DFT results

rutile TiO2, H_i–H_i, charge 0, spin 1, about C1 symmetry, nucleus: Ti with 6 O at 1.99 to 2.04 Å, 7.49 Å from the atom with the most spin / HSE06 hybrid DFT (remark: hardly checked against measurements for such a metal; much of the isotropic part may be the PAW potential's error; the orbital term is left out, and may be large) / A_iso(⁴⁷Ti) 14.7 MHz